Calculated properties

wurtzite GaN (space group No. 186), (As_N–V_Ga) defect complex, lowest-energy configuration for each charge state by HSE06 (remark: not checked against measurements) -> lowest principal value of the elastic dipole (positive if it expands the crystal) (charge -2, Fermi level at the valence band top) 1.9 eV, middle principal value of the elastic dipole (positive if it expands the crystal) (charge -2, Fermi level at the valence band top) 12.6 eV, highest principal value of the elastic dipole (positive if it expands the crystal) (charge -2, Fermi level at the valence band top) 20.0 eV
beta-Ga2O3, N_i, net magnetization 1 μB (q = 0), 0 μB (q = -1), metastable geometry for q = -1 by r2SCAN (remark: a lower electronic state was found; the host also self-traps holes; such energies were too low in their lab check) -> vertical emission energy if radiative (hole capture at charge -1) 1.63 eV
polar orthorhombic (Pca21) Hf0.5Zr0.5O2 with La on 6.25% of the cation sites and compensating vacancies on 1.56% of the O sites, (001) film at -2% biaxial strain, one quasi-random Hf15Zr15La2O63 cell, uniform polarization reversal with the polar and spacer layers swapping roles by LDA (remark: the same calculation in r2SCAN+rVV10 missed its lab check; real films switch at far lower fields) -> intrinsic coercive field from the path's steepest slope (forward) 10.7 MV/cm, intrinsic coercive field from the path's steepest slope (backward) 3.4 MV/cm
fluorinated monoclinic HfO2(-111), with 18.3 F per nm², one impact of a neutral 25 eV Ar atom, incident along the normal, aimed at a point 0.1 Å from the highest atom, which is F, on a line that passes 0.08 Å from F 1.8 Å above the top and 0.69 Å from Hf at the top, slab at 0 K, depths below the host's highest atom, negative above it by r²SCAN molecular dynamics (remark: the total energy wasn't well conserved; one trajectory, not a mean) -> kinetic energy of the slab (at 1.2 fs) 0.00 eV, kinetic energy of the slab (at 7.1 fs) 0.00 eV, kinetic energy of the slab (at 13.1 fs) 0.08 eV, kinetic energy of the slab (at 19.9 fs) 3.75 eV, kinetic energy of the slab (at 21.6 fs) 5.63 eV, kinetic energy of the slab (at 55.3 fs) 16.52 eV
β-Si3N4(0001) surface with 6.0 NH2 and 6.0 NH groups per nm², Hf atom (in Cl2Hf; bonded to 2 Cl, and to 4 N of the surface) of the adsorbed product of the step N-H* + N-HfCl3* → (N)2HfCl2* + HCl (earlier: HfCl4 binds at N-H and loses Cl as HCl), 0.67 nm⁻² coverage by r²SCAN+rVV10 (remark: the product may have lower forms) -> shortest bond length Hf-Cl 2.43 Å, longest bond length Hf-Cl 2.44 Å, shortest bond length Hf-N (to the surface) 2.05 Å, longest bond length Hf-N (to the surface) 2.53 Å, height above the adsorbate-free surface's top heavy atom 0.5 Å
Cu (space group No. 225), Hf diffusing by the vacancy mechanism, Cu-site substitutional–vacancy pair, vacancy also on the Cu site by r2SCAN (remark: this method missed its lab check on differences between solutes) -> activation energy of diffusion with equilibrium vacancies 1.63 eV, activation energy of diffusion at a fixed vacancy concentration 0.47 eV
amorphous form of In2O3, O atom (bonded to 3 In; 3.41 Å from the defect) at an O vacancy holding one H (charge +1; as H on metal; the missing O was bonded to 4 In; nearest metals In at 2.0 Å, In at 2.1 Å, In at 2.4 Å, In at 2.4 Å and In at 3.7 Å) by HSE06 on r²SCAN geometries (remark: such values missed their lab check; a learned potential made the glass) -> quadrupole coupling C_Q of ¹⁷O 3.94 MHz
α-quartz SiO2 (space group P3221), Hf on Si's site next to interstitial H, charge 0, spin 1/2, about C1 symmetry, nucleus: O with 2 Si at 1.61 Å, 2.46 Å from the atom with the most spin by r²SCAN on HSE06 geometries (remark: this charge is never the stable one) -> quadrupole coupling eQVzz/h of ¹⁷O -5.13 MHz, net spin on the atom (in its Voronoi cell) 0.017 electrons